DFT results

Ti₃Ru₄Ir₂Al₃ [P3̄m1] was studied in PBEsol, where its formation energy equals -0.9 eV/atom.

Within r2SCAN, Sc2Co2Zn [Immm] is found to have a formation energy of -0.3 eV/atom.